When BaNiO2 (P3121) (spins 120° order) is calculated with HSE06 (remark: doubtful), the magnetic energy difference E − E(FM start) is 17.87 meV per Ni atom.